Crystal & Symmetry & Functional & Result \\
\hline
RbMnNpS$_{4}$ & P2$_{1}$/m & r²SCAN+rVV10 & plasma frequency 0.44 eV; rms Fermi velocity 1.32 ×10⁵ m/s; resistivity times mean free path 370 ×10⁻¹⁶ Ω m²; lowest plasma frequency 0.17 eV; highest plasma frequency 0.69 eV; resistivity times mean free path along best axis 172 ×10⁻¹⁶ Ω m² \\
SrPd$_{2}$Sb & R$\bar{3}$m & r2SCAN meta-GGA & plasma frequency 4.86 eV; rms Fermi velocity 6.96 ×10⁵ m/s; resistivity times mean free path 16.7 ×10⁻¹⁶ Ω m²; lowest plasma frequency 1.37 eV; highest plasma frequency 5.87 eV; resistivity times mean free path along best axis 11.7 ×10⁻¹⁶ Ω m² \\
Zr$_{2}$CrFe$_{3}$ & P6$_{3}$/mmc & r2SCAN meta-GGA & plasma frequency 1.86 eV; rms Fermi velocity 1.55 ×10⁵ m/s; resistivity times mean free path 24.7 ×10⁻¹⁶ Ω m²; lowest plasma frequency 1.44 eV; highest plasma frequency 2.04 eV; resistivity times mean free path along best axis 21.9 ×10⁻¹⁶ Ω m² \\
Y$_{4}$GeAs$_{2}$Se & P2/m & r2SCAN meta-GGA & plasma frequency 1.96 eV; rms Fermi velocity 5.55 ×10⁵ m/s; resistivity times mean free path 75.1 ×10⁻¹⁶ Ω m²; lowest plasma frequency 1.73 eV; highest plasma frequency 2.11 eV; resistivity times mean free path along best axis 65.7 ×10⁻¹⁶ Ω m² \\
RhHf2N2 & I4/mmm & r2SCAN meta-GGA & plasma frequency 5.30 eV; rms Fermi velocity 7.15 ×10⁵ m/s; resistivity times mean free path 13.1 ×10⁻¹⁶ Ω m²; lowest plasma frequency 2.27 eV; highest plasma frequency 6.30 eV; resistivity times mean free path along best axis 9.34 ×10⁻¹⁶ Ω m² \\
Y$_{5}$Rh$_{4}$Pt & P4/mmm & r2SCAN meta-GGA & plasma frequency 4.44 eV; rms Fermi velocity 5.62 ×10⁵ m/s; resistivity times mean free path 15.8 ×10⁻¹⁶ Ω m²; lowest plasma frequency 3.89 eV; highest plasma frequency 5.38 eV; resistivity times mean free path along best axis 12.4 ×10⁻¹⁶ Ω m² \\
Ag$_{2}$Al$_{3}$ & P$\bar{1}$ & r2SCAN meta-GGA & plasma frequency 7.31 eV; rms Fermi velocity 10.3 ×10⁵ m/s; resistivity times mean free path 9.91 ×10⁻¹⁶ Ω m²; lowest plasma frequency 6.93 eV; highest plasma frequency 7.94 eV; resistivity times mean free path along best axis 8.61 ×10⁻¹⁶ Ω m² \\
Pd$_{14}$AgTe & Amm2 & r2SCAN meta-GGA & plasma frequency 2.90 eV; rms Fermi velocity 2.08 ×10⁵ m/s; resistivity times mean free path 14.7 ×10⁻¹⁶ Ω m²; lowest plasma frequency 2.30 eV; highest plasma frequency 3.18 eV; resistivity times mean free path along best axis 13.1 ×10⁻¹⁶ Ω m² \\
LaHfCo$_{6}$B$_{4}$ & Pmmm & r2SCAN meta-GGA & plasma frequency 2.52 eV; rms Fermi velocity 3.58 ×10⁵ m/s; resistivity times mean free path 30.9 ×10⁻¹⁶ Ω m²; lowest plasma frequency 1.09 eV; highest plasma frequency 3.94 eV; resistivity times mean free path along best axis 13.3 ×10⁻¹⁶ Ω m² \\
La3RuGe & Pm & r2SCAN meta-GGA & plasma frequency 1.43 eV; rms Fermi velocity 1.90 ×10⁵ m/s; resistivity times mean free path 50.1 ×10⁻¹⁶ Ω m²; lowest plasma frequency 1.39 eV; highest plasma frequency 1.48 eV; resistivity times mean free path along best axis 48.6 ×10⁻¹⁶ Ω m² \\
Y$_{3}$Ru$_{2}$Zn$_{3}$ & Cmcm & r2SCAN meta-GGA & plasma frequency 3.13 eV; rms Fermi velocity 3.65 ×10⁵ m/s; resistivity times mean free path 19.1 ×10⁻¹⁶ Ω m²; lowest plasma frequency 2.61 eV; highest plasma frequency 3.59 eV; resistivity times mean free path along best axis 14.0 ×10⁻¹⁶ Ω m² \\
BaAu3As3 & Pm-3n & r²SCAN+rVV10 & plasma frequency 3.09 eV; rms Fermi velocity 5.23 ×10⁵ m/s; resistivity times mean free path 28.9 ×10⁻¹⁶ Ω m² \\
Sr2RhPtGa4 & Amm2 & r2SCAN meta-GGA & plasma frequency 4.25 eV; rms Fermi velocity 5.70 ×10⁵ m/s; resistivity times mean free path 16.5 ×10⁻¹⁶ Ω m²; lowest plasma frequency 3.17 eV; highest plasma frequency 4.79 eV; resistivity times mean free path along best axis 13.6 ×10⁻¹⁶ Ω m² \\
La$_{6}$SbAs$_{2}$Te$_{3}$ & C2/m & r²SCAN+rVV10 & plasma frequency 2.90 eV; rms Fermi velocity 4.91 ×10⁵ m/s; resistivity times mean free path 30.5 ×10⁻¹⁶ Ω m²; lowest plasma frequency 2.60 eV; highest plasma frequency 3.06 eV; resistivity times mean free path along best axis 27.9 ×10⁻¹⁶ Ω m² \\
Nb$_{5}$WMo$_{4}$ & P4/mmm & r2SCAN meta-GGA & plasma frequency 7.87 eV; rms Fermi velocity 8.48 ×10⁵ m/s; resistivity times mean free path 7.10 ×10⁻¹⁶ Ω m²; lowest plasma frequency 7.42 eV; highest plasma frequency 8.08 eV; resistivity times mean free path along best axis 6.72 ×10⁻¹⁶ Ω m² \\
MgNi2In & P4/mmm & r2SCAN meta-GGA & plasma frequency 6.04 eV; rms Fermi velocity 5.98 ×10⁵ m/s; resistivity times mean free path 8.42 ×10⁻¹⁶ Ω m²; lowest plasma frequency 5.81 eV; highest plasma frequency 6.48 eV; resistivity times mean free path along best axis 8.42 ×10⁻¹⁶ Ω m² \\
Ba$_{2}$CaPt$_{4}$Bi$_{3}$ & P$\bar{4}$m2 & r²SCAN+rVV10 & plasma frequency 3.21 eV; rms Fermi velocity 4.83 ×10⁵ m/s; resistivity times mean free path 23.9 ×10⁻¹⁶ Ω m²; lowest plasma frequency 1.97 eV; highest plasma frequency 3.67 eV; resistivity times mean free path along best axis 18.2 ×10⁻¹⁶ Ω m² \\
Fe$_{6}$CoPt & R$\bar{3}$m & r2SCAN meta-GGA & plasma frequency 5.56 eV; rms Fermi velocity 5.62 ×10⁵ m/s; resistivity times mean free path 12.4 ×10⁻¹⁶ Ω m²; lowest plasma frequency 5.48 eV; highest plasma frequency 5.71 eV; resistivity times mean free path along best axis 12.4 ×10⁻¹⁶ Ω m² \\
BaCaIr$_{2}$N$_{2}$ & P$\bar{4}$m2 & r2SCAN meta-GGA & plasma frequency 5.37 eV; rms Fermi velocity 8.46 ×10⁵ m/s; resistivity times mean free path 14.9 ×10⁻¹⁶ Ω m²; lowest plasma frequency 1.27 eV; highest plasma frequency 6.52 eV; resistivity times mean free path along best axis 10.3 ×10⁻¹⁶ Ω m² \\
CsReH$_{2}$Br$_{8}$ & C2/m & r²SCAN+rVV10 & plasma frequency 0.86 eV; rms Fermi velocity 1.79 ×10⁵ m/s; resistivity times mean free path 130 ×10⁻¹⁶ Ω m²; lowest plasma frequency 0.36 eV; highest plasma frequency 1.13 eV; resistivity times mean free path along best axis 77.2 ×10⁻¹⁶ Ω m² \\
MoCo$_{3}$Ga$_{2}$ & P4/mmm & r2SCAN meta-GGA & plasma frequency 4.11 eV; rms Fermi velocity 4.36 ×10⁵ m/s; resistivity times mean free path 14.2 ×10⁻¹⁶ Ω m²; lowest plasma frequency 2.89 eV; highest plasma frequency 4.60 eV; resistivity times mean free path along best axis 11.7 ×10⁻¹⁶ Ω m² \\
Mg2Ag2Sn & P4/mbm & r2SCAN meta-GGA & plasma frequency 6.43 eV; rms Fermi velocity 10.1 ×10⁵ m/s; resistivity times mean free path 12.8 ×10⁻¹⁶ Ω m²; lowest plasma frequency 6.10 eV; highest plasma frequency 7.06 eV; resistivity times mean free path along best axis 11.4 ×10⁻¹⁶ Ω m² \\
Zr$_{2}$NiP & P2$_{1}$/m & r2SCAN meta-GGA & plasma frequency 3.05 eV; rms Fermi velocity 3.22 ×10⁵ m/s; resistivity times mean free path 18.5 ×10⁻¹⁶ Ω m²; lowest plasma frequency 1.94 eV; highest plasma frequency 4.18 eV; resistivity times mean free path along best axis 10.8 ×10⁻¹⁶ Ω m² \\
Ca$_{3}$Ni$_{4}$Si$_{4}$N$_{3}$ & I4/mmm & r2SCAN meta-GGA & plasma frequency 2.66 eV; rms Fermi velocity 3.75 ×10⁵ m/s; resistivity times mean free path 29.4 ×10⁻¹⁶ Ω m²; lowest plasma frequency 1.41 eV; highest plasma frequency 3.11 eV; resistivity times mean free path along best axis 22.3 ×10⁻¹⁶ Ω m² \\
ZrNbSi2 & Pmc21 & r2SCAN meta-GGA & plasma frequency 3.90 eV; rms Fermi velocity 4.58 ×10⁵ m/s; resistivity times mean free path 16.3 ×10⁻¹⁶ Ω m²; lowest plasma frequency 3.62 eV; highest plasma frequency 4.38 eV; resistivity times mean free path along best axis 12.3 ×10⁻¹⁶ Ω m² \\
TiV$_{2}$Fe$_{3}$ & P4/mmm & r2SCAN meta-GGA & plasma frequency 4.65 eV; rms Fermi velocity 3.82 ×10⁵ m/s; resistivity times mean free path 9.37 ×10⁻¹⁶ Ω m²; lowest plasma frequency 4.63 eV; highest plasma frequency 4.69 eV; resistivity times mean free path along best axis 9.24 ×10⁻¹⁶ Ω m² \\
Ba$_{2}$SnAs$_{2}$ & P4/mbm & r²SCAN+rVV10 & plasma frequency 2.41 eV; rms Fermi velocity 3.82 ×10⁵ m/s; resistivity times mean free path 36.2 ×10⁻¹⁶ Ω m²; lowest plasma frequency 2.19 eV; highest plasma frequency 2.81 eV; resistivity times mean free path along best axis 29.4 ×10⁻¹⁶ Ω m² \\
La$_{2}$Pd$_{3}$Al$_{9}$ & C2/c & r2SCAN meta-GGA & plasma frequency 1.96 eV; rms Fermi velocity 2.50 ×10⁵ m/s; resistivity times mean free path 36.2 ×10⁻¹⁶ Ω m²; lowest plasma frequency 1.69 eV; highest plasma frequency 2.23 eV; resistivity times mean free path along best axis 28.5 ×10⁻¹⁶ Ω m² \\
Co$_{4}$Ga$_{3}$Sn & R$\bar{3}$m & r2SCAN meta-GGA & plasma frequency 3.93 eV; rms Fermi velocity 5.22 ×10⁵ m/s; resistivity times mean free path 17.1 ×10⁻¹⁶ Ω m²; lowest plasma frequency 2.39 eV; highest plasma frequency 4.50 eV; resistivity times mean free path along best axis 13.0 ×10⁻¹⁶ Ω m² \\
SrMgAu$_{4}$Sn$_{2}$ & R$\bar{3}$m & r2SCAN meta-GGA & plasma frequency 4.55 eV; rms Fermi velocity 7.54 ×10⁵ m/s; resistivity times mean free path 19.2 ×10⁻¹⁶ Ω m²; lowest plasma frequency 2.68 eV; highest plasma frequency 5.25 eV; resistivity times mean free path along best axis 15.0 ×10⁻¹⁶ Ω m² \\
Y2RuZn6 & P-3m1 & r2SCAN meta-GGA & plasma frequency 3.46 eV; rms Fermi velocity 3.77 ×10⁵ m/s; resistivity times mean free path 17.2 ×10⁻¹⁶ Ω m²; lowest plasma frequency 3.41 eV; highest plasma frequency 3.57 eV; resistivity times mean free path along best axis 15.9 ×10⁻¹⁶ Ω m² \\
La$_{2}$Zr$_{3}$Zn$_{2}$ & R3m & r2SCAN meta-GGA & plasma frequency 1.88 eV; rms Fermi velocity 2.37 ×10⁵ m/s; resistivity times mean free path 36.0 ×10⁻¹⁶ Ω m²; lowest plasma frequency 1.15 eV; highest plasma frequency 2.16 eV; resistivity times mean free path along best axis 27.8 ×10⁻¹⁶ Ω m² \\